{"formula": "zinc-blende GaAs", "sg": "No. 216", "case": "Zn atom occupying a Ga lattice site adjacent to antisite Ga on the As sublattice (Zn_Ga–Ga_As), in its lowest form at each charge", "xc": "hybrid DFT (HSE06)", "remark": "the spin is unsure", "transition level above the valence band top at a hydrostatic volume change of -1.5% (+1/0) [eV]": 0.083, "transition level above the valence band top at a hydrostatic volume change of +1.5% (+1/0) [eV]": 0.110, "transition level above the valence band top at -1% strain under uniaxial stress along [110] in the most favourable orientation (+1/0) [eV]": 0.015, "transition level above the valence band top at +1% strain under uniaxial stress along [110] in the most favourable orientation (+1/0) [eV]": 0.034}
{"formula": "ferroelectric orthorhombic HfO₂", "case": "Sr atom occupying a Hf lattice site adjacent to a Sr atom occupying a Hf lattice site (Sr_Hf–Sr_Hf), in its lowest form at each charge", "xc": "hybrid DFT (HSE06)", "remark": "the supercell may bias an open shell's anisotropy; not checked against measurements", "transition level above the valence band top at a hydrostatic volume change of -1.5% (-1/-2) [eV]": 1.188, "transition level above the valence band top at a hydrostatic volume change of +1.5% (-1/-2) [eV]": 1.122, "transition level above the valence band top at -2% biaxial strain in the (001) plane (-1/-2) [eV]": 1.221, "transition level above the valence band top at +2% biaxial strain in the (001) plane (-1/-2) [eV]": 1.070, "transition level above the valence band top at -1% strain under uniaxial stress along [100] (-1/-2) [eV]": 1.123, "transition level above the valence band top at +1% strain under uniaxial stress along [100] (-1/-2) [eV]": 1.180}
{"formula": "bixbyite Y₂O₃", "case": "O vacancy adjacent to a Ge atom occupying an Y lattice site (V_O–Ge_Y), in its lowest form at each charge", "xc": "hybrid DFT (HSE06)", "remark": "not checked against measurements", "transition level above the valence band top at a hydrostatic volume change of -1.5% (+1/-1) [eV]": 4.399, "transition level above the valence band top at a hydrostatic volume change of +1.5% (+1/-1) [eV]": 4.280, "transition level above the valence band top at -2% biaxial strain in the (001) plane in the most favourable orientation (+1/-1) [eV]": 4.404, "transition level above the valence band top at +2% biaxial strain in the (001) plane in the most favourable orientation (+1/-1) [eV]": 4.240, "transition level above the valence band top at -1% strain under uniaxial stress along [110] in the most favourable orientation (+1/-1) [eV]": 4.338, "transition level above the valence band top at +1% strain under uniaxial stress along [110] in the most favourable orientation (+1/-1) [eV]": 4.310}
{"formula": "2H-AlN", "case": "S atom occupying a N lattice site adjacent to a S atom occupying a N lattice site (S_N–S_N), in its lowest form at each charge", "xc": "hybrid DFT (HSE06)", "remark": "its two charges lie on unlike sites or axes; not checked against measurements", "transition level above the valence band top at a hydrostatic volume change of -1.5% (0/-1) [eV]": 5.554, "transition level above the valence band top at a hydrostatic volume change of +1.5% (0/-1) [eV]": 5.415, "transition level above the valence band top at -2% biaxial strain in the (001) plane (0/-1) [eV]": 5.811, "transition level above the valence band top at +2% biaxial strain in the (001) plane (0/-1) [eV]": 5.149, "transition level above the valence band top at -1% strain under uniaxial stress along [100] in the most favourable orientation (0/-1) [eV]": 5.543, "transition level above the valence band top at +1% strain under uniaxial stress along [100] in the most favourable orientation (0/-1) [eV]": 5.445}